First-principles data

monoclinic InGaAl8As4P6 in #6, +0.75% biaxial strain in the (001) plane; HSE06; calculated band gap: 2.11 eV
tetragonal CoNiAl2 in #123; r²SCAN; volume: 11.5 Å³ per atom
orthorhombic ZrTe5 in #63, -0.75% uniaxial strain along [001]; PET-MAD-S 1.6+D3(BJ) (machine-learned potential); energy relative to the unstrained cell: 0.286 meV/atom; uniaxial stress, positive in tension: -0.381 GPa
orthorhombic Hf3Rh in #63; PET-OMat-S (machine-learned potential); energy of formation: -0.37 eV per atom
orthorhombic HfTa2Rh3Zn6 in #35; PET-OMat-S (machine-learned potential); energy of formation: -0.29 eV per atom
C4H4O2 in P21; DD-r²SCANH; calculated band gap: 7.27 eV
monoclinic Rh3Co4Ni in #6, +6.75% shear strain between [100] and [010]; r²SCAN; density of states within about 0.2 eV of the Fermi level: 0.910 states/eV per atom; spin polarisation near the Fermi level: -47.36 %; largest spin moment on one atom: 2.099 μB
orthorhombic BaIrO2 in #63, -1% biaxial strain in the (010) plane; PBEsol; density of states within about 0.2 eV of the Fermi level: 0.382 states/eV per atom; energy relative to the unstrained cell: 2.077 meV/atom; mean in-plane stress, positive in tension: -1.857 GPa